Crystal; System; Functional; Remark; Result
Ni(iPr-dad)2 adsorbed on Ni/Si-terminated NiSi(111) precovered with 3.9 Cl per nm²; 1.54 nm² cell, iPr-dad: 1,4-diisopropyl-1,4-diazabutadiene; rev-vdW-DF2; "includes a transfer of charge that depends on the cell, and is probably overstated; the search may have missed a lower arrangement of the layer"; "d_max(C-C) within the adsorbate 1.53 angstrom; longest intra-adsorbate Ni-N bond length 1.91 angstrom; longest intra-adsorbate C-N bond length 1.48 angstrom"
(CH3)3CNH2 adsorbed on Ir(111) precovered with 7.8 NH per nm²; 1.03 nm² cell; rev-vdW-DF2; the layer has a lower arrangement that the search missed; "d_max(C-C) within the adsorbate 1.54 angstrom; d(C–N) in the adsorbate 1.49 angstrom"
Co(iPr-dad)2 adsorbed on Co/Si-terminated CoSi(100) precovered with 5.1 Cl per nm²; 1.56 nm² cell, iPr-dad: 1,4-diisopropyl-1,4-diazabutadiene; rev-vdW-DF2; -; "d_max(C-C) within the adsorbate 1.53 angstrom; longest intra-adsorbate Co-N bond length 1.94 angstrom; longest intra-adsorbate C-N bond length 1.48 angstrom"